DFT results

crystal  symmetry  system  theory  remark  substitution energy [eV]
triclinic Cd5 Se5 Te1 Zn1  P1  S_Se (site 2 of 5), on 1 of 10 sublattice sites  GGA-PBEsol  -  -0.12
orthorhombic Al1 N1 O1 Zn1  Pca21  As_N, on 1 of 8 sublattice sites  r²SCAN  -  3.89
tetragonal ordered Cd0.5Zn0.5Te  P-4m2  Mn_Zn, on 1 of 8 sublattice sites  HSE  -  -0.26
Zr5Si3N  P63/mcm  Sb substituting for Si, 1 in 12  r2SCAN+SOC  doubtful: it includes the strain energy of another functional's geometry  0.40
trigonal Mg1 O3 Zn2  P3m1  Li_Zn (site 4 of 4), on 1 of 16 sublattice sites  rev-vdW-DF2  doubtful: it includes the strain energy of another functional's geometry  0.55
rhombohedral perovskite potassium metaniobate  -  Ag_Nb, on 1 of 7 sublattice sites  GGA-PBEsol  -  12.19
cubic Ni1 Pt1 Sc1 Sn1  F-43m  Zr_Sc, on 1 of 8 sublattice sites  HSE  doubtful: it includes the strain energy of another functional's geometry  0.32
hexagonal Au1 Ge1 La1  P-6m2  In_Ge, on 1 of 12 sublattice sites  GGA-PBEsol  -  0.60
triclinic Bi1 P2 Te3 Y6  P-1  Zr_Y (next to 1 Bi, 2 P and 3 Te), on 1 of 18 sublattice sites  r²SCAN  -  1.46
orthorhombic H4 Li3 Rh1  Cmcm  Co_Rh, on 1 of 8 sublattice sites  HSE  -  1.67
orthorhombic Pd1 Sr3  Cmcm  Ba_Sr (14-fold site), on 1 of 18 sublattice sites  r2SCAN+SOC  doubtful: it includes the strain energy of another functional's geometry  0.05
pyrite-type PdN2  Pa-3  Be substituting for Pd, 1 in 8  r²SCAN  doubtful  -0.25
monoclinic Mg9 Sr1 Y2  C2/m  Cd_Mg (site 2 of 3), on 1 of 27 sublattice sites  HSE  doubtful: it includes the strain energy of another functional's geometry  -0.44
orthorhombic Cu1 Fe2 Sc5  Fmmm  Ag_Cu, on 1 of 4 sublattice sites  r²SCAN  -  -0.15
tetragonal Au2 Si2 Y1  I4/mmm  Sb_Si, on 1 of 10 sublattice sites  PET-OMat-S (machine-learned potential)  -  0.85
trigonal Al1 Au1 Hf1 Ni1  P-3m1  Zr_Hf, on 1 of 8 sublattice sites  MS-PBEl  doubtful: it includes the strain energy of another functional's geometry  -0.11
Ti2AlC MAX phase  P63/mmc  N substituting for C, 1 in 8  HSE  -  -1.88
cubic Rh3 Sn1  Pm-3m  Sb_Sn, on 1 of 8 sublattice sites  AM05  doubtful: it includes the strain energy of another functional's geometry  -0.08
trigonal Al1 Au1  P-31m  Cd_Al, on 1 of 18 sublattice sites  rev-vdW-DF2  doubtful: it includes the strain energy of another functional's geometry  0.92
monoclinic ordered CdSe0.375Te0.625  Cm  Zn_Cd (site 5 of 5), on 1 of 16 sublattice sites  r2SCAN+rVV10  doubtful: it includes the strain energy of another functional's geometry  -0.03
fcc elemental iron  -  Sb_Fe, on 1 of 27 sublattice sites  LDA  doubtful: it includes the strain energy of another functional's geometry  -0.37
Ni2InO4  I41/amd  Mn substituting for Ni, 1 in 8  GGA-PBEsol  -  -2.43
rhombohedral Al6 Cu1 La2 Si4  R-3m  Ca_La, on 1 of 8 sublattice sites  r2SCAN+SOC  doubtful: it includes the strain energy of another functional's geometry  0.54
tetragonal Al3 Cr4  I4/mmm  Zn_Al (next to 8 Al and 6 Cr), on 1 of 15 sublattice sites  GGA-PBEsol  -  0.52
orthorhombic Bi1 La1 Te1  Pnma  Sr_La, on 1 of 8 sublattice sites  PET-OMat-S (machine-learned potential)  -  0.64
A15 Nb3Pt  -  Sr_Nb, on 1 of 24 sublattice sites  PET-MAD-S 1.6 (machine-learned potential)  -  2.90
tetragonal Ag3 In1 Mg4  P4/mmm  Cd_In, on 1 of 4 sublattice sites  OFR2  doubtful: it includes the strain energy of another functional's geometry  -0.07
tetragonal Ca1 F8 Hf1 Li2  I-4  O_F (next to 1 Hf and 1 Li), on 1 of 32 sublattice sites  r2SCAN+rVV10  doubtful: it includes the strain energy of another functional's geometry  3.87
Au3Cu13  Amm2  Pd substituting for Au (next to 2 Au and 10 Cu), 1 in 6  GGA-PBEsol  -  -0.32
orthorhombic La1 N4 Ni1 Zr2  Cmcm  Co_Ni, on 1 of 4 sublattice sites  PET-OMat-S (machine-learned potential)  -  -0.01
tetragonal Al3 Hf1 Ni4  P4/mmm  Cd_Al (site 3 of 3), on 1 of 12 sublattice sites  PET-OMat-S (machine-learned potential)  -  1.35
NbNi5  F-43m  V substituting for Nb, 1 in 4  SevenNet-l3i5 (machine-learned potential)  -  0.86